{"formula": "Cl-terminated Ge(110)", "case": "reaction AsH3(g) + Cl* → AsH2* + HCl(g) (exchange with a surface group; the two bonds swap partners) at a surface Ge atom, surface cell area 1.36 nm²", "xc": "r2SCAN+rVV10", "remark": "includes the strain of a crowded layer", "zero-point correction to the activation barrier (from the adsorbed state) [eV]": -0.04, "zero-point correction to the transition-state energy (relative to the separated reactants) [eV]": -0.01, "zero-point correction to the adsorption energy before reaction [eV]": 0.02, "zero-point correction to the reaction energy (from the separated reactants to the separated products) [eV]": 0.00}